Calculated properties

corundum (alumina), C_{O}-Si_{Al} pair, charge +1, spin 1, about C1 symmetry, nucleus: Al with 5 O at 1.81 to 1.99 Å and 1 C at 2.18 Å, 2.18 Å from the atom with the most spin | DD-PBE0 on HSE06 geometries | aluminum-27 nuclear quadrupole coupling eQV_zz/h: 4.46 MHz | atomic spin population (Voronoi partitioning): 0.072 electrons
w-aluminum nitride, Be_{Al}, charge 0, spin 1/2, about C3v symmetry, nucleus: Al with 4 N at 1.89 to 1.90 Å, 2.83 Å from the atom with the most spin | DD-PBE0 on HSE06 geometries | aluminum-27 nuclear quadrupole coupling eQV_zz/h: 1.52 MHz | atomic spin population (Voronoi partitioning): -0.003 electrons